Simulation summary

Formula; Space group; Theory; Theoretical band gap [eV]
Rb₂AsTe₂; P1̄; HSE06; 2.17
ScGaTe₃; P3m1; r2SCAN+D4; 0.45